Calculations on the (110) surface of Fe2CoNi (space group Pmmm) (6.2 Å film) with PBEsol yield a net moment of 1.99 μB per atom. With HSE06@PBE, we obtain for zinc metasilicate (space group C2/m) a theoretical band gap of 4.82 eV. With PBEsol, we obtain for a neutral vacancy on the germanium sublattice (site 5 of 5) in Ge$_5$Si$_3$ (space group P3m1) (Si-rich limit, 32-atom supercell) a defect formation energy of 3.03 eV. Calculations on thortveitite-type indium disilicate with PBEsol+D3(BJ) (remark: doubtful: it includes the strain energy of another functional's geometry) yield an energy of formation of -2.33 eV per atom.